Simulation summary

C22H12F8N6NiO2 [P-1, triclinic] by r²SCAN+rVV10 => average electron effective mass 12.00 mₑ